First-principles data

Q: What does PBEsol + spin-orbit coupling give for YScZn2Sn2 (P6_3/mmc, no. 194)?
A: The resistivity at 300 K with current parallel to a is 17 μΩ·cm and the electrical resistivity along the c axis at 300 K is 31 μΩ·cm.

Q: What does r²SCAN give for NiAs-type PtBi (P63/mmc)?
A: The resistivity at 300 K with current parallel to a is 10 μΩ·cm and the electrical resistivity along the c axis at 300 K is 16 μΩ·cm.

Q: What does r²SCAN give for SmPd2Ge2 (I4/mmm, no. 139)?
A: The resistivity at 300 K with current parallel to a is 30 μΩ·cm and the electrical resistivity along the c axis at 300 K is 12 μΩ·cm.

Q: What does PBEsol give for TiMnCo2Ir2Ga2 (P-4m2, no. 115)?
A: The resistivity at 300 K with current parallel to a is 23 μΩ·cm and the electrical resistivity along the c axis at 300 K is 34 μΩ·cm.

Task: estimate the PBEsol result for BaMnCuAs2 (I-4m2).
Answer: resistivity at 300 K with current parallel to a 41 μΩ·cm and electrical resistivity along the c axis at 300 K 52 μΩ·cm

Q: What does PBEsol + spin-orbit coupling give for MgAgAu2 (I4/mmm, no. 139)?
A: The resistivity at 300 K with current parallel to a is 4.7 μΩ·cm and the electrical resistivity along the c axis at 300 K is 4.5 μΩ·cm.

Q: What does r²SCAN give for SrAg2Si2 (I4/mmm, no. 139)?
A: The resistivity at 300 K with current parallel to a is 12 μΩ·cm and the electrical resistivity along the c axis at 300 K is 7.7 μΩ·cm.

Q: What does r²SCAN give for Sc2SbSe (Pmmn, no. 59)?
A: The resistivity at 300 K with current parallel to a is 34 μΩ·cm, the 300 K resistivity in the b direction is 17 μΩ·cm and the electrical resistivity along the c axis at 300 K is 29 μΩ·cm.

Q: What does r²SCAN give for TiW3 (P4/mmm, no. 123)?
A: The resistivity at 300 K with current parallel to a is 9.4 μΩ·cm and the electrical resistivity along the c axis at 300 K is 9.8 μΩ·cm.

Q: What does r²SCAN give for LaCoAl4 (Pmma, no. 51)?
A: The resistivity at 300 K with current parallel to a is 67 μΩ·cm, the 300 K resistivity in the b direction is 71 μΩ·cm and the electrical resistivity along the c axis at 300 K is 47 μΩ·cm.

Task: estimate the r²SCAN result for Nb4GaC2 (R-3m, no. 166).
Answer: resistivity at 300 K with current parallel to a 26 μΩ·cm and electrical resistivity along the c axis at 300 K 26 μΩ·cm

Task: estimate the PBEsol result for FePd8 (I4/mmm, no. 139).
Answer: resistivity at 300 K with current parallel to a 6.3 μΩ·cm and electrical resistivity along the c axis at 300 K 5.7 μΩ·cm